| Formula | Symmetry | System | Method | Remark | Result |
|---|---|---|---|---|---|
| AlGa₆PSb₆ | No. 44 | (001)-plane biaxial strain: -2% | DFT-HSE06 | - | longest P bond length in the first coordination shell 2.460 Å; lattice strain perpendicular to the (001) planes 1.719 % |
| carbon ditelluride | No. 205 | - | r2SCAN+rVV10 | - | bulk modulus B 8 GPa |
| Ga₂PdCo₂IrMn₂ | No. 47 | - | BEEF-vdW | - | net spin moment 1.14 μ_B/atom |
| Ni-Ag-Rh compound NiAgRh₃ | No. 8 | - | DFT-PBEsol | - | net spin moment 0.17 μ_B/atom |
| Mg-Pd-Au-Zn compound Mg₃PdAu₅Zn₃ | No. 44 | uniaxially strained by +0.5% along [100] | CHGNet 0.3.0 (machine-learned potential) | - | average volume per atom 16.8 Å3/atom |
| In₃B₄N₆As | No. 160 | - | PET-MAD-S 1.6 (machine-learned potential) | - | average volume per atom 11.1 Å3/atom |
| VCuSn2 | P4/mmm | - | optB88-vdW | not the ground state; doubtful; without LO-TO splitting | highest optical phonon frequency at Γ 211 cm^-1 |
| Pb₃Te₂Br₂ | No. 12 | (001) in-plane biaxial strain of +1.5%, no out-of-plane cell relaxation | DFT-PBEsol | - | calculated band gap Eg 0.96 eV |